DFT results

Compound  Case  Method  Remark  Electronic energy difference (singlet minus triplet) [eV]
gaseous VCpF⁺  triplet, cation of: (cyclopentadienyl)fluorovanadium  B2GP-PLYP-D3(BJ)//ωB97X-D3(BJ)  the singlet is spin-contaminated, so the true gap is probably about twice this  0.34
gaseous CoCp(CO)(thf)  name: carbonyl(cyclopentadienyl)(tetrahydrofuran)cobalt  r²SCAN-D4//ωB97X-D3(BJ)  the singlet is spin-contaminated, so the true gap may differ much; a ground state's spin is unsure  0.10
gaseous MnCp(CO)(PF3)  name: carbonyl(cyclopentadienyl)(trifluorophosphine)manganese  PBE0-D3(BJ)//ωB97X-D3(BJ)  a ground state's spin is unsure  0.29
gaseous V(NHMe)4⁻  triplet, anion of: tetrakis(methylamido)vanadium  PBE0-D3(BJ)//ωB97X-D3(BJ)  the singlet is spin-contaminated, so the true gap is probably about twice this  0.46